Relaxed structures from a DFT study of the gas-phase protolysis Rh(C2H4)2Cp + HBr → Rh(C2H4)2Br + CpH

They can include metastable forms and fragments. Learned potentials proposed many of the starting structures.

A free molecule (1 Br, 4 C, 8 H and 1 Rh atoms, singlet), relaxed in ωB97X-D3(BJ):
14
pbc="F F F"
Rh -0.321 -0.847 0.525
Br 0.665 -2.636 1.781
C 1.435 -0.396 -0.46
H 1.269 0.068 -1.437
H 2.065 -1.292 -0.471
C 1.33 0.375 0.722
H 1.082 1.439 0.665
H 1.88 0.072 1.619
C -1.533 0.842 0.15
H -2.4 0.725 0.815
H -1.009 1.796 0.247
C -1.429 0.079 -1.016
H -0.821 0.419 -1.86
H -2.214 -0.644 -1.279

The reactants' complex (1 Br, 9 C, 14 H and 1 Rh atoms, singlet), relaxed in ωB97X-D3(BJ):
25
pbc="F F F"
Rh -0.195 -0.05 0.115
C -0.927 0.714 -1.72
H -0.533 0.119 -2.551
H -0.788 1.792 -1.837
C -1.999 0.219 -0.945
H -2.689 0.915 -0.46
H -2.436 -0.757 -1.176
C 0.221 1.928 0.748
H 0.052 2.685 -0.024
H 1.216 1.967 1.203
C -0.87 1.41 1.479
H -1.883 1.764 1.274
H -0.72 1.049 2.502
C 1.253 -1.624 -0.641
H 1.698 -1.606 -1.635
C -0.011 -2.216 -0.289
H -0.67 -2.747 -0.975
C -0.214 -2.061 1.115
H -1.057 -2.436 1.694
C 0.875 -1.281 1.606
H 1.02 -0.965 2.639
C 1.799 -1.048 0.528
H 2.741 -0.505 0.597
Br 2.604 1.647 -2.009
H 1.513 1.087 -1.238
